Simulation summary

orthorhombic MnVO3 in Pna21 was studied in r²SCAN+U, where its density ρ equals 5.11 g/cm³.
Within r²SCAN+U, Sr2NiPoO6 in P21/c is found to have a cell volume per atom of 13.2 Å³ per atom.
Within DFT (r2SCAN), orthorhombic MgMnVTe3 in Pmmn is found to have a cell volume per atom of 24.7 Å³ per atom.
Within r²SCAN+rVV10, rhombohedral K3LuBr6 in R-3c is found to have a density ρ of 3.76 g/cm³, an energy relative to competing phases of 6 meV atom⁻¹ and a cohesive energy Ec of 3.67 eV per atom.
Within r²SCAN+U, trigonal Li3Fe5VF18 in P321 is found to have a density ρ of 3.73 g/cm³.
Within hybrid DFT (HSE06), MgAl3SiAs5 in C2221 is found to have a theoretical band gap of 2.00 eV.
cubic BaPtP in P213 was studied in DFT (r2SCAN), where its magnetization M equals 0.00 μ_B/atom.
CsCl-type YTl in Pm-3m (element: Tl) was studied in DFT (r2SCAN), where its binding energy Eb of the least strongly bound thallium atom equals 1.11 eV, its effective volume of the most weakly bound Tl atom equals 11.4 Å3 and its change in total magnetic moment of the cell on removing one Tl atom equals 2.61 μ_B.
Within hybrid DFT (HSE06), Cu2Mn3Te4 in P-42m is found to have a theoretical minimum direct band gap of 2.12 eV.
Within r²SCAN+U, tetragonal Sr2Co2O5 in P4/mbm is found to have a magnetization M of 0.00 μ_B/atom.
Within DFT (r2SCAN), Mo4FeNiB4 in P4/mnc is found to have a highest magnetic moment on any atom of 2.43 μ_B, a saturation magnetization of 0.00 T, a Fermi-level spin polarization magnitude of 0.0 % and an E(lowest non-FM order) − E(FM) of -46 meV per magnetic atom.
Rb2Os2Mo6O27 in P-1 was studied in r²SCAN+U, where its cell volume per atom equals 18.1 Å³ per atom.
rhombohedral Ca3Ni7Ge2 in R-3m was studied in DFT (r2SCAN), where its theoretical band gap equals 0.00 eV.
Within DFT (r2SCAN), monoclinic samarium metaborate in C2 (remark: 4f moments left out) is found to have a magnetization M of 0.00 μ_B/atom.
trigonal TiTaTe4 in P-3m1 was studied in r²SCAN+rVV10, where its E_f equals -0.61 eV per atom.
hexagonal iridium monoboride in P-6m2 was studied in DFT-PBE, where its E_f equals -0.19 eV per atom.